Calculated properties

Y6Sc6In3Si2N13 in Cm, close pair | r²SCAN (remark: doubtful: it includes the strain energy of another functional's geometry) | E(pair) − E(isolated defects) -3.980 eV